1. hexagonal Y₈Pd (space group No. 189): r2SCAN volume 30.5 Å³ per atom
2. tetragonal Hf₅Fe₄Ga (space group No. 123): PBEsol volume 15.4 Å³ per atom
3. monoclinic Cu₂InAlO₄ (space group No. 10), at 4.5 GPa: LDA volume 11.2 Å³ per atom
4. tetragonal Zr₂WAl (space group No. 123): PET-MAD-S 1.6 (machine-learned potential) volume 19.3 Å³ per atom